First-principles data

r2SCAN on r2SCAN+rVV10 geometries predicts that an F atom (bonded to Al of the surface) of reacted SF4 (split into F2OS (with O from the slab, with no bond to the surface), HF (with H from the slab, with no bond to the surface) and F (on Al)) on a-Al2O3 with OH coverage of 7.2 nm⁻² (areal coverage of 0.90 per square nanometer) (remark: one small patch, and a learned potential made the glass; the surface is metastable, as it has a lower form; other products may be lower) has a Q_Bader of F (ground state) of -0.85 e, a final-state Bader charge of F, including the core-hole charge of -0.01 e and an extra electrons in the adsorbate's Bader volumes with the core hole relative to the ground state (overestimate of charge transfer) of 0.14.
transition-state theory on rev-vdW-DF2//r2SCAN+rVV10 gives the reaction Hf(NEtMe)4 → Hf(NEtMe)3* + NEtMe* (with further changes of bonds; Hf(NEtMe)4 = tetrakis(ethylmethylamido)hafnium) on bare C54-TiSi2(001) slab (in-plane cell area 1.57 nm², pressure of the gas 10 Pa) (remark: this method missed its lab check on sticking probabilities; includes a rearrangement of the surface; its electronic state is in doubt; other bonds change too; the product can fall back, so it assumes a further step that takes 1 s; the saddle may be that of another motion; the slab has a lower form) a log10 of the site-normalized net reaction rate in s⁻¹ at 150 °C, with competing channels neglected of -1.0, a log10 of the site-normalized net reaction rate in s⁻¹ at 250 °C, with competing channels neglected of -0.6, a log10 of the site-normalized net reaction rate in s⁻¹ at 350 °C, with competing channels neglected of -0.4 and a log10 of the site-normalized net reaction rate in s⁻¹ at 450 °C, with competing channels neglected of -0.2.
r2SCAN+rVV10//rev-vdW-DF2 gives the surface reaction CHC_ads → C2_ads + H_ads on single-crystal Ru(0001) (remark: not checked against measurements) a ΔE_rxn (species adsorbed separately) of 0.42 eV.
PBE0-D3(BJ) predicts that gaseous RhCp(CO)(PMe3) has a μ of 3.85 D, a HOMO energy level of -5.14 eV, a calculated HOMO–LUMO gap of 4.72 eV, a zero point energy of 544.9 kJ mol⁻¹, a S⦵(298 K) of 503 J/(mol K) and a harmonic wavenumber of the strongest infrared band of 2040 cm-1.
r2SCAN predicts that substitutional Tc on the Hf site in monoclinic HfO2 (total magnetic moment 3 μB for q = 0 and 2 μB for q = -1) (remark: the host also self-traps holes; such energies were too low in their lab check) has a vertical transition energy for radiative hole capture, initial charge state -1 of 2.55 eV and a vertical optical ionization energy, hole to the valence band, initial charge state 0 of 4.09 eV.
ωB97M-V//ωB97X-D3(BJ) gives gaseous GeHF2Cl (name: chlorodifluorogermane) a Ge 4p character of the excess-electron orbital in the relaxed anion of 30 %, a Ge 4s character of the excess-electron orbital in the relaxed anion of 25 %, a Cl 3p character of the excess-electron orbital in the relaxed anion of 21 %, a F 2p character of the excess-electron orbital in the relaxed anion of 13 %, a H 1s character of the excess-electron orbital in the relaxed anion of 6 % and an RMS radius of the excess-electron orbital in the relaxed anion of 1.9 Å.
ωB97M-V/SMD//B3LYP-D4 gives Ge-Si bond breaking by H2O in the water-solvated GeH2(SiH3)-SiH3 cluster model of SiGe (direct pathway with no adduct intermediate, in pure water, 3 extra water molecules treated explicitly) (remark: this method missed its lab check; ωB97M-V's barriers for Ge and SiGe are far above those from measured etch rates) a gas-phase electronic contribution to ΔG‡ at 25 °C of 234.1 kJ mol⁻¹, an implicit solvation contribution to the free energy barrier at 25 °C of -74.3 kJ mol⁻¹, a zero-point correction to the Gibbs free energy barrier at 25 °C of -2.9 kJ mol⁻¹, a thermal enthalpy component of the free energy barrier at 25 °C of 3.2 kJ mol⁻¹ and an entropic contribution (−TΔS‡) to the Gibbs free energy of activation at 25 °C of 34.3 kJ mol⁻¹.
ωB97M-V//ωB97X-D3(BJ) gives the gas-phase dissociative ionization e⁻ + NFBr2 → NFBr + Br⁺ + 2 e⁻ (remark: not checked against measurements) a minimum energy thermochemically required for the reaction at 0 K of 12.78 eV.
r2SCAN molecular dynamics predicts that the Si PKA in Si (Fd-3m, #227) (E_PKA = 20.6 eV, one run, T = 0 K, 144 atoms, CN = 4 (Si), initial velocity along [0.78 0.26 1], 25° off the PKA→bonded neighbor vector, impact parameter b = 0.9 Å to Si 3.7 Å ahead) (remark: from the last frame, without relaxing) has a number of Si lattice sites left unoccupied of 1, a number of displaced atoms remaining (interstitial, off-site or antisite) of 1, a number of replacement atoms (excluding antisites) of 0.00 and a final PKA displacement of 0.9 Å.
r2SCAN on r2SCAN+rVV10 geometries gives one Cl2 molecule in densified a-SiO2 (bottleneck of one cell, ring = 9 Si + 9 O, d(bottleneck center–nearest atom) = 1.81 Å in the unperturbed host, guest–host d_min = 2.54 Å for Cl···O) (remark: not checked against measurements; the glass is a bond-switching model; for the intact gas, which may also react with the glass) an ETS − E_gas for permeation (TS: highest point of the easiest path through the glass, gas: free-gas reference state) of 3.79 eV and a bottleneck energy of the easiest diffusion path through the glass, relative to the most stable site of 3.05 eV.
CCSD(T)//ωB97X-D3(BJ) gives MoOF4 + SiH4 → Mo(SiH3)(OH)F4 (addition, gas phase) (remark: not checked against measurements; its basis overbinds saddles with such heavy atoms, so the barrier is probably too low) an enthalpy barrier at 298 K with respect to the free reactants on the singlet potential energy surface of 227.0 kJ mol⁻¹.
r2SCAN gives substitutional N on the O site in rutile SnO2 (P4_2/mnm, #136) (q = -1) a distance of the nitrogen atom from its nominal lattice position of 0.01 Å.
HSE06 on r2SCAN+rVV10 geometries gives rutile TiO2 with 2 Sc for Ti and 2 Sb for Ti in 8 formula units (lowest arrangement found, stress-free, space group C2/m) (remark: not checked against measurements) a calculated bandgap of 3.6 eV.
PBE0-D3(BJ)//ωB97X-D3(BJ) predicts that gaseous Fe(CO)3(NH3)⁻ (doublet, anion of: amminetricarbonyliron) has a ΔE_elec (quartet − doublet) of 0.24 eV.
r2SCAN predicts that the O-P pair (interstitial O and P on Cu's site) in Cu (Fm-3m) (108-site supercell) has a distance between the oxygen and phosphorus atoms in the most energetically favorable arrangement found of 1.64 Å.
rev-vdW-DF2 predicts that N_Si in NiSi(111) (Ni/Si-terminated, site depth 0.3 Å) (N relaxes to an off-site position, axes chosen so that b < a < c) has a signed vertical distance of N above the clean slab's top atoms of 0.30 Å, a shift of N from its lattice site of 2.03 Å, a closest nitrogen–silicon contact distance of 1.75 Å, a closest nitrogen–nickel contact distance of 2.10 Å, an atoms-in-molecules (AIM) charge of nitrogen of -1.80 e and a largest atomic displacement in the host lattice of 0.36 Å.
PBEsol on HSE06 geometries gives substitutional N on the O site adjacent to an interstitial H atom in monoclinic Ga2O3 (charge +1, spin 1/2, on the O site with 3 Ga at a mean 1.87 Å, about C1 symmetry, nucleus: Ga with 5 O at 1.95 to 2.11 Å and 1 N at 1.96 Å, 1.96 Å from the atom with the most spin) (remark: this charge is never the stable one; the isotropic part lacks core polarization) a Fermi contact term for ⁶⁹Ga of -98.0 MHz and a b(⁶⁹Ga) (axial hf term, A∥ = a + 2b) of 1.67 MHz.
ωB97M(2)//PBE0-D3(BJ) predicts that the gas-phase reaction ZrCl3(dmae) → ZrCl3 + dmae (dmae: 2-dimethylaminoethoxo) (remark: not checked against measurements) has a DH_298 (bond dissociation enthalpy) of 554.2 kJ mol⁻¹.
HSE06 on r2SCAN geometries predicts that an In atom (bonded to 5 O; to 6 O without the defect; 2.52 Å from the defect) at an O vacancy holding one H (charge +1; as H on metal; the missing O was bonded to 1 In, 1 Ga and 1 Zn; nearest metals Ga at 2.0 Å, Zn at 2.0 Å, In at 2.5 Å, Zn at 3.2 Å and In at 3.4 Å) in InGaZnO4 (amorphous) (remark: such values missed their lab check, which had only other elements; a learned potential made the glass) has a nuclear quadrupole interaction constant C_Q(¹¹⁵In) of -163 MHz.
binary-encounter-Bethe (BEB) theory on Hartree-Fock orbitals with an ωB97M-V threshold predicts that gaseous ZrF(NH2) (name: amidofluorozirconium) (remark: not checked against measurements; Hartree-Fock's electronic state may differ from DFT's; a ground state's spin is unsure) has a rate coefficient for ionization by electron impact (Maxwell–Boltzmann distribution, k_BT_e = 2 eV) of 1.2e-15 m³/s, a rate coefficient for ionization by electron impact (Maxwell–Boltzmann distribution, k_BT_e = 3 eV) of 5.1e-15 m³/s, a rate coefficient for ionization by electron impact (Maxwell–Boltzmann distribution, k_BT_e = 5 eV) of 2e-14 m³/s and a rate coefficient for ionization by electron impact (Maxwell–Boltzmann distribution, k_BT_e = 10 eV) of 7.4e-14 m³/s.
B2GP-PLYP-D3(BJ)//ωB97X-D3(BJ) predicts that the gas-phase ion-pair formation e⁻ + AlH(OEt) → Al(OEt)⁺ + H⁻ + e⁻ (remark: not checked against measurements) has a minimum energy thermochemically required for the reaction at 0 K of 9.44 eV.
PBEsol predicts that C15 Os2La (r2SCAN lattice parameters and atomic positions) has a ⟨vF⟩ of 3.64 ×10⁵ m/s.
B2GP-PLYP-D3(BJ)//ωB97X-D3(BJ) gives gaseous InMe2(StBu) (name: (tert-butanethiolato)dimethylindium) (remark: not checked against measurements) a first vertical ionization energy of 8.35 eV, an AIE of 7.78 eV, an adiabatic electron affinity EA_ad of 0.53 eV and a first VDE of the corresponding monoanion of 1.37 eV.
r2SCAN gives Lu-doped tetragonal (P42/nmc) HfO2 with Lu on 6.25% of cation sites and compensating vacancies on 1.56% of O sites (stress-free, Hf30Lu2O63 SQS supercell, one configuration) (remark: not checked against measurements; the tetragonal cell has distorted in this method) a min(apc, bpc, cpc) of 5.075 Å, a bpc (apc ≤ bpc ≤ cpc) of 5.096 Å and a length of the longest pseudocubic cell edge of 5.181 Å.
transition-state theory on optB88-vdW//r2SCAN+rVV10 gives the reaction Ru(dmbd)(CO)3 → Ru(dmbd)(CO)2* + CO* (Ru(dmbd)(CO)3 = tricarbonyl(2,3-dimethylbutadiene)ruthenium) on bare W(110) (1.13 nm² cell, gas at 10 Pa) (remark: r2SCAN+rVV10 missed its lab check on sticking probabilities) a log10(k/s⁻¹) from the adsorbed state at 250 °C of 9.2.
scalar-relativistic r2SCAN gives an isolated H⁰–Sb⁰ atom pair (lowest-lying state found, measured from the free-atom dissociation limit) (remark: not checked against measurements) an interatomic potential energy U(r) at r = 0.05 Å of 9520.7 eV, an interatomic potential energy U(r) at r = 0.07 Å of 5943.2 eV, an interatomic potential energy U(r) at r = 0.1 Å of 3451.2 eV, an interatomic potential energy U(r) at r = 0.125 Å of 2386.0 eV, an interatomic potential energy U(r) at r = 0.15 Å of 1740.2 eV and an interatomic potential energy U(r) at r = 0.2 Å of 1037.7 eV.
RPBE//PBE0-D3(BJ) predicts that the gas-phase reaction AlH(CH3)F → Al(CH2)F + H2 (remark: the same calculation in ωB97M-V missed its lab check on main-group barriers) has an activation enthalpy at 298 K (one step) of 283.6 kJ mol⁻¹.
harmonic transition-state theory on rev-vdW-DF2 gives the reaction Ti(NH2)CpCl3* → TiCpCl3* + NH2* on N/Ti-terminated TiN(100) (remark: this method missed its lab check on barriers) a 200 °C forward rate constant, log10(k/s⁻¹) of -1.1, a 300 °C forward rate constant, log10(k/s⁻¹) of 1.4, a 400 °C forward rate constant, log10(k/s⁻¹) of 3.2 and a log10 of the backward rate constant in site⁻¹ s⁻¹ at 300 °C and unit coverages of 9.6.
RPBE gives molybdenum–silicon divacancy in molybdenum silicide Mo3Si (Pm-3n, #223) (remark: not checked against measurements) an Eb (energy cost of separating the pair) for Si vacancy and Mo vacancy of -0.12 eV.
ωB97X-D3(BJ) gives the gas-phase ScBr3 + SiH3 → ScBr2 + SiH3Br abstraction transition state (S = 1/2 pathway) a magnitude of ν_imag of 214 cm-1, an additional inter-reactant Sc–Si bond distance of 2.60 Å, a MBO(Sc–Si) for the additional bond between reactants 1 and 2 of 0.58, an additional inter-reactant Sc–H bond distance of 2.30 Å, a MBO(Sc–H) for the additional bond between reactants 1 and 2 of 0.19 and a Σq_Hirshfeld (atoms of reactant 1) of -0.17 e.
rev-vdW-DF2 gives Ga in place of one Mo atom 2.5 Å below the Mo(111) surface a signed vertical distance of Ga above the clean slab's top atoms of -2.52 Å, a shift of Ga from its lattice site of 0.07 Å, a closest gallium–molybdenum contact distance of 2.59 Å, an atoms-in-molecules (AIM) charge of gallium of -0.10 e and a largest atomic displacement in the host lattice of 0.08 Å.
HISS predicts that F on O's site in amorphous In-Ga-Zn oxide (In:Ga:Zn = 3:1:1) (remark: a learned potential made the glass; not checked against measurements; some sites trap no further electrons; some of its traps are shallow in r2SCAN, and may ionise in a larger cell) has a spread (1σ) of the +1/-1 defect transition level over sites of 0.30 eV.